First-principles data

Crystal & Space group & Case & Method & Remark & Result & lab value \\
\hline
tetragonal Ni$_2$Pd & I4/mmm, #139 & - & PBE & - & volume per atom 12.5 Å³ per atom & - \\
rhombohedral C$_2$HfTa & R-3m, #166 & $\mathrm{W_{Ta}}$ defect, x_W = 14.3% & r2SCAN & - & cell length a 3.201 angstrom; lattice parameter c 15.75 angstrom; mean distance between the dopant and its 6 nearest neighbours 2.234 angstrom; relative change in volume per atom -0.592 % & - \\
SbGaSe2Te & R3m & sheet, 2 layers & optB88-vdW & doubtful: it includes the strain energy of another functional's geometry & cleaving energy 0.39 J m-2 & - \\
tetragonal gallium bismuthide (GaBi) & P4/nmm, #129 & (001) slab, 9.4 Å thick layer & PBEsol & - & E$_{surf}$ 0.28 J m-2 & - \\
monoclinic Al$_2$BIn$_2$P$_5$ & Cm, #8 & - & HSE06@PBE & - & computed energy band gap 1.54 eV & - \\
tetragonal ordered Cu$_2$Sb$_{0.5}$As$_{0.5}$ & P4mm, #99 & - & PBEsol & - & density of states within about 0.4 eV of the Fermi energy 0.293 states/eV per atom & - \\
β-silicon nitride & - & neutral $\mathrm{V_{Si}}$ defect, 28-site supercell & LDA & doubtful: the moment doesn't fit the electron count, so bands are partly filled on this k-mesh & computed largest spacing between adjacent energy levels near the Fermi level 3.996 eV; computed E$_{LUMO}$ − E$_{HOMO}$ 0.000 eV & undoped Si3N4 (amorphous): band gap 5.0 eV (approximate value) \\
trigonal MoSSe$_3$V & P3m1, #156 & neutral $\mathrm{v_{Se}}$ defect (site 3 of 3), 24-atom simulation cell, with respect to the elemental phases & PBE+D3(BJ) & - & E$_{form}$ 2.99 eV & - \\